Within r²SCAN, LaN4PaSr2 (P2/m) is found to have an effective mass of holes in a direction inclined at 6° to [10−1] of 0.41 m_0, an effective mass of holes in a direction inclined at 6° to [101] of 3.2 m_0 and a hole effective mass along [010] of 4.2 m_0. P6Pd4Sr (C2/c) was studied in r2SCAN shifted to the HSE06 gap, where its calculated onset energy in excess of the band gap Eg equals 0.17 eV, its direct absorption edge (α = 10 μm⁻¹) equals 1.05 eV, its α_dir(589 nm) equals 41 per μm and its photovoltaic efficiency limit of a 0.5 μm film from direct optical transitions equals 6.2 %. Within r2SCAN+rVV10, PSbSn (Cm) is found to have a Sn-5s N(EF) per eV per Sn atom of 0.055, a Sn-5p N(EF) per eV per Sn atom of 0.16, a Sb-5s N(EF) per eV per Sb atom of 0.027, a Sb-5p N(EF) per eV per Sb atom of 0.19 and a P-3p N(EF) per eV per P atom of 0.13. Within r²SCAN, Ag3Ba2Zn2 (C2/m) is found to have a 450 nm reflectance of 59 %, a 550 nm reflectance of 59 %, a 633 nm reflectance of 60 % and a 650 nm reflectance of 61 %.